[r²SCAN+rVV10] Rb₃Na₂AuP₂ in P6₃/mmc, 197Au nuclear gamma resonance (NGR) spectrum: quadrupole splitting (Au) = -7.19 mm/s, field gradient Vzz (Au) = -67.8 ×10²¹ V/m², field gradient's asymmetry (Au) = 0.00
[DFT-r2SCAN] Ni₃IrGa₂ in P2/m, 193Ir nuclear gamma resonance (NGR) spectrum: quadrupole splitting (Ir) = -1.07 mm/s, field gradient Vzz (Ir) = -6.87 ×10²¹ V/m², field gradient's asymmetry (Ir) = 0.28
[DFT-r2SCAN] SrYAu₂Ge₂ in P3̄m1, 197Au nuclear gamma resonance (NGR) spectrum: quadrupole splitting (Au) = 3.34 mm/s, field gradient Vzz (Au) = 31.5 ×10²¹ V/m², field gradient's asymmetry (Au) = 0.00
[DFT-r2SCAN] BaMg₄Au₂ in P4₂/mnm, 197Au nuclear gamma resonance (NGR) spectrum: quadrupole splitting (Au) = 2.12 mm/s, field gradient Vzz (Au) = 19.5 ×10²¹ V/m², field gradient's asymmetry (Au) = 0.39
[DFT-r2SCAN] Ba3ScIrO6 in R-3c, 193Ir Mössbauer spectrum: quadrupole splitting (Ir) = 0.52 mm/s, field gradient Vzz (Ir) = 3.35 ×10²¹ V/m², field gradient's asymmetry (Ir) = 0.00
[DFT-r2SCAN] Pt₂Cu₃Au₂ in C2/m, 197Au nuclear gamma resonance (NGR) spectrum: quadrupole splitting (Au) = 0.92 mm/s, field gradient Vzz (Au) = 8.17 ×10²¹ V/m², field gradient's asymmetry (Au) = 0.61
[r²SCAN+rVV10] SrAu₂SiSe₄ in I222, 197Au nuclear gamma resonance (NGR) spectrum: quadrupole splitting (Au) = -4.18 mm/s, field gradient Vzz (Au) = -39.5 ×10²¹ V/m², field gradient's asymmetry (Au) = 0.01
[DFT-r2SCAN] WMnRhIr in Pmmm, 193Ir nuclear gamma resonance (NGR) spectrum: quadrupole splitting (Ir) = 0.84 mm/s, field gradient Vzz (Ir) = 5.05 ×10²¹ V/m², field gradient's asymmetry (Ir) = 0.70